{"formula": "InAg₉AuGe", "sg": "No. 6", "xc": "MACE-MPA-0 (machine-learned potential)", "formation enthalpy [eV per atom]": 0.00}
{"formula": "CuCo", "sg": "No. 12", "xc": "PET-OMat-S (machine-learned potential)", "formation enthalpy [eV per atom]": 0.11}